[HSE06 hybrid DFT] CaPdSn (space group P2₁/c, #14): volume = 24 Å³ per atom
[DFT (PBEsol)] Rb₂K₂CdP₂ (space group R3̄m, #166) (remark: doubtful): mean electronic relative permittivity = 5.077, long-wavelength refractive index (mean over directions) = 2.253
[HISS] LaFe₄Al₈ (space group I4/mmm, #139), at 5 GPa: density of states within about 0.4 eV of the Fermi level = 0.257 states/eV per atom, spin polarisation near the Fermi level = -17.76 %, largest spin moment on one atom = 2.761 μB
[r2SCAN meta-GGA] Ir₃Ni₃Ge₂Si₂ (space group Cm, #8): volume = 14 Å³ per atom
[rSCAN] CN (space group Pnnm, #58): hole mass (harmonic mean over directions) = 0.592 m_e
[DFT (PBEsol)] LaAg₂GeSb (space group P4/nmm, #129): density of states within about 0.2 eV of the Fermi level = 0.155 states/eV per atom
[rev-vdW-DF2] Ga₄Te₂SeS (space group Pm, #6), -1% uniaxial strain along [010] (remark: doubtful: the gap is so narrow that the bands may be inverted): mean electron mass = 0.14 electron masses
[HSE06 hybrid DFT] Mg₂HgC₃N₆ (space group C2/m, #12): calculated band gap = 2.7 eV
[DFT (PBEsol)] ScKSnS₄ (space group Imma, #74): volume = 25 Å³ per atom
[DFT (PBEsol)] Pd₂AuIn (space group P4/mmm, #123): elastic constant C13 = 143.2 GPa, elastic constant C33 = 221.8 GPa, elastic constant C44 = 85.38 GPa, Poisson's ratio (Hill average) = 0.334, longitudinal speed of sound in a polycrystal = 4.324 km/s, transverse speed of sound in a polycrystal = 2.157 km/s
[DFT (PBEsol)] Ca₄Pd₃PtZn₂ (space group C2, #5): density of states within about 0.2 eV of the Fermi level = 0.402 states/eV per atom, shear modulus (Hill average) = 31.11 GPa, Young's modulus (Hill average) = 81.97 GPa, Poisson's ratio (Hill average) = 0.318, longitudinal speed of sound in a polycrystal = 4.234 km/s, transverse speed of sound in a polycrystal = 2.189 km/s
[HSE06 hybrid DFT] Tl2MnSnTe4 (space group I-42m), +2% biaxial strain in the (001) plane, other dimensions held: calculated band gap = 1.2 eV